Crystal	Symmetry	Case	Method	Remark	Mean outward shift of the defect site's first shell of neighbours [Å]	Largest shift of a host atom [Å]
SnSb2Te4	R-3m	neutral Sn vacancy, 28-atom cell	rev-vdW-DF2	-	-0.061	0.276
Sn2GeSi	No. 160	neutral Si(Ge) center, supercell of 28 atoms	DFT-PBE	-	-0.040	0.041
TaWMoN3	No. 156	neutral V(Ta) center, supercell of 24 atoms	DFT-PBE	-	0.077	0.102
Al3PAs2	No. 9	neutral V(P) center, supercell of 36 atoms	DFT-PBEsol	-	-0.239	0.391
TaWTe4	No. 187	neutral Ta(W) center, supercell of 24 atoms	rev-vdW-DF2	-	0.033	0.034
Ta5NbC3N3	No. 44	neutral C(N) center (next to 5 Ta), supercell of 36 atoms	DFT-PBEsol	-	0.002	0.063
Ir2PtNiSi4	No. 6	neutral V(Ir) center (site 2 of 2), supercell of 32 atoms	DFT-PBE	-	-0.054	0.125
Li2Co3NbO8	No. 186	neutral V(O) center (site 4 of 4), supercell of 28 atoms	DFT-PBE	-	0.071	0.320
TaNbC2	No. 123	neutral V(Ta) center, supercell of 32 atoms	DFT (r2SCAN)	-	0.028	0.075
TiPtSi2	No. 6	neutral V(Si) center (site 1 of 8), supercell of 32 atoms	DFT-PBEsol	-	-0.017	0.215
Ca3Ag3P2As	No. 157	neutral V(Ag) center, supercell of 27 atoms	DFT-PBEsol	-	-0.021	0.161
HZO	No. 11	neutral V(Hf) center, supercell of 24 atoms	DFT-PBEsol	-	0.224	0.285
Ta3NbSe8	No. 187	neutral V(Se) center (site 4 of 4), supercell of 36 atoms	PBE+D3(BJ)	-	0.253	0.547
TaWC	No. 156	neutral Ta(W) center, supercell of 27 atoms	DFT-PBEsol	-	0.006	0.015
In3Sb2As	P21	neutral Sb vacancy (site 2 of 2), 24-atom cell	DFT-PBE	-	-0.058	0.787
Cs2PtCl3F3	Fmm2	neutral Pt vacancy, 36-atom cell	DFT (r2SCAN)	doubtful: the cell's symmetry or starting geometry may have kept it from a lower structure	0.046	1.855